Simulation summary

r²SCAN+rVV10//rev-vdW-DF2 run on reaction 7/4 TiI4(g) + 4 Si2Cl6(g) → TiSi(s) + 3/4 TiCl4(g) + 7 SiCl3I(g) (remark: this method missed its lab check, putting depositions too far uphill) finished: reaction energy (electronic) = 0.41 eV, ΔrG at 200 °C, pi = 1 bar for every gas = -1.01 eV, ΔrG at 300 °C, pi = 1 bar for every gas = -1.27 eV, ΔrG at 400 °C, pi = 1 bar for every gas = -1.53 eV
RPBE//rev-vdW-DF2 run on reaction Sc(Me-amd)3(g) + 1/2 Si2H6(g) → ScSi(s) + 3 C2H4(g) + 6 HCN(g) + 6 H2(g), Me-amd: N,N'-dimethylacetamidinate (remark: this method missed its lab check, putting depositions too far uphill) finished: reaction energy (electronic) = 11.88 eV, ΔrG at 200 °C, pi = 1 bar for every gas = 1.10 eV, ΔrG at 300 °C, pi = 1 bar for every gas = -0.79 eV, ΔrG at 400 °C, pi = 1 bar for every gas = -2.68 eV
RPBE//rev-vdW-DF2 run on reaction Co(Me-amd)2(g) + 3/2 chd(g) → Co(s) + 13/2 C2H4(g) + 4 HCN(g), Me-amd: N,N'-dimethylacetamidinate, chd: 1,3-cyclohexadiene (remark: this method missed its lab check, putting depositions too far uphill) finished: reaction energy (electronic) = 5.43 eV, ΔrG at 200 °C, pi = 1 bar for every gas = -1.34 eV, ΔrG at 300 °C, pi = 1 bar for every gas = -2.59 eV, ΔrG at 400 °C, pi = 1 bar for every gas = -3.83 eV
rev-vdW-DF2 run on reaction Ti(N(CH3)2)2Cl2(g) + 2 (CH3)2NNH2(g) → TiN(s) + 4 CH3NCH2(g) + 2 H2(g) + 1/6 N2(g) + 2 HCl(g) + 2/3 NH3(g) (remark: this method missed its lab check, putting depositions too far uphill) finished: reaction energy (electronic) = 2.91 eV, ΔrG at 200 °C, pi = 1 bar for every gas = -1.89 eV, ΔrG at 300 °C, pi = 1 bar for every gas = -2.68 eV, ΔrG at 400 °C, pi = 1 bar for every gas = -3.49 eV
optB88-vdW//rev-vdW-DF2 run on reaction Hf(N(CH3)2)3Cp(g) + SiH4(g) → HfSi(s) + 4 C2H4(g) + 3 HCN(g) + 4 H2(g) (remark: this method missed its lab check, putting depositions too far uphill) finished: reaction energy (electronic) = 8.15 eV, ΔrG at 200 °C, pi = 1 bar for every gas = 0.98 eV, ΔrG at 300 °C, pi = 1 bar for every gas = -0.31 eV, ΔrG at 400 °C, pi = 1 bar for every gas = -1.61 eV
rev-vdW-DF2 run on reaction WCl₅(gas) + 5/2 CH₃CH(CH₃)OH(gas) ⟶ W(solid) + 5/2 CH₃C(CH₃)O(gas) + 5 HCl(gas) (remark: this method missed its lab check, putting depositions too far uphill) finished: reaction energy (electronic) = 2.54 eV, ΔrG at 200 °C, pi = 1 bar for every gas = -0.82 eV, ΔrG at 300 °C, pi = 1 bar for every gas = -1.39 eV, ΔrG at 400 °C, pi = 1 bar for every gas = -1.97 eV
r²SCAN+rVV10//rev-vdW-DF2 run on the reaction Ru(EtCp)2(g) + 5/6 [AlH(CH3)2]3(g) → RuAl(s) + 3/2 AlH2(CH3)(g) + 2 cyclo[C(CHCH3)CHCHCHCH](g) + 7/4 C2H4(g) + 5/2 H2(g) (remark: this method missed its lab check, putting depositions too far uphill) finished: reaction energy (electronic) = 6.17 eV, ΔrG at 200 °C, pi = 1 bar for every gas = 1.37 eV, ΔrG at 300 °C, pi = 1 bar for every gas = 0.54 eV, ΔrG at 400 °C, pi = 1 bar for every gas = -0.30 eV
r²SCAN+rVV10//rev-vdW-DF2 run on the reaction MoOCl4(g) + 7/3 SiH3CH3(g) → MoSi2(s) + 1/3 SiCl3CH3(g) + CO(g) + 3 H2(g) + CH4(g) + 3 HCl(g) (remark: this method missed its lab check, putting depositions too far uphill) finished: reaction energy (electronic) = 0.48 eV, ΔrG at 200 °C, pi = 1 bar for every gas = -2.62 eV, ΔrG at 300 °C, pi = 1 bar for every gas = -3.19 eV, ΔrG at 400 °C, pi = 1 bar for every gas = -3.76 eV
r²SCAN+rVV10//rev-vdW-DF2 run on reaction Ir(EtCp)(chd)(g) + 4.633 N2H4(g) → Ir(s) + 139/15 HCN(g) + 17/3 H2(g) + 56/15 CH4(g), chd: 1,3-cyclohexadiene (remark: this method missed its lab check, putting depositions too far uphill) finished: reaction energy (electronic) = 7.83 eV, ΔrG at 200 °C, pi = 1 bar for every gas = -3.64 eV, ΔrG at 300 °C, pi = 1 bar for every gas = -5.56 eV, ΔrG at 400 °C, pi = 1 bar for every gas = -7.50 eV
rev-vdW-DF2 run on reaction Co(acac)2(g) + 2 SiHCl3(g) + 3 H2(g) → CoSi2(s) + 2 CH3CCC(CH3)O(g) + 6 HCl(g) + 2 H2O(g), acac: acetylacetonate (remark: this method missed its lab check, putting depositions too far uphill) finished: reaction energy (electronic) = 6.59 eV, ΔrG at 200 °C, pi = 1 bar for every gas = 3.10 eV, ΔrG at 300 °C, pi = 1 bar for every gas = 2.39 eV, ΔrG at 400 °C, pi = 1 bar for every gas = 1.68 eV